Simulation summary

| Formula | Space group | Case | Functional | Remark | Result |
|---|---|---|---|---|---|
| alpha-Al2O3 | R-3c | Cl on O's site next to a vacancy of Al, charge -1, spin 1/2, about C1 symmetry, nucleus: O with 3 Al at 1.88 to 1.95 Å, with the most spin | r²SCAN on HSE06 geometries | in a test radical the isotropic part was over 25% off the all-electron value | isotropic ¹⁷O hyperfine coupling a -96.2 MHz; axial ¹⁷O hyperfine coupling b (A∥ = a + 2b) -110 MHz |
| alpha-quartz silicon dioxide | P3₂21 | pair made of a P dopant on a Si site and a F dopant on an O site, charge +1, spin 1/2, about C1 symmetry, nucleus: O with 2 Si at 1.62 Å, 2.77 Å from the atom with the most spin | PBEsol on HSE06 geometries | this charge is never the stable one | isotropic ¹⁷O hyperfine coupling a -58.9 MHz; axial ¹⁷O hyperfine coupling b (A∥ = a + 2b) -11.9 MHz; quadrupole coupling eQVzz/h of ¹⁷O -4.81 MHz; net spin on the atom (in its Voronoi cell) 0.092 electrons |